Crystal & Symmetry & Case & Theory & Remark & Boron-11 quadrupole coupling constant (QCC) [MHz] & EFG asymmetry parameter η & Spin-up minus spin-down electron count in the atom's Voronoi cell [electrons] & s-orbital spin population in the atom's PAW sphere [electrons] & p-orbital spin population in the atom's PAW sphere [electrons] \\
\hline
cubic BN & - & C-for-B substitution, charge 0, spin 1/2, about C3v symmetry, nucleus: B with 4 N at 1.49 to 1.58 Å, 2.82 Å from the atom with the most spin, mean of 3 alike & HSE06 hybrid DFT & this charge is never the stable one & -0.83 & 0.35 & 0.003 & -0.001 & -0.002 \\
alpha-quartz SiO₂ & P3₂21 & As-for-Si substitution next to a B-for-Si substitution, charge +1, spin 1/2, about C1 symmetry, nucleus: B with 4 O at 1.38 to 1.51 Å, part of the defect, 1.49 Å from the atom with the most spin & HSE06 hybrid DFT & HSE06, which gave the structure, may spread the hole too far & -1.19 & 0.32 & -0.018 & -0.005 & -0.014 \\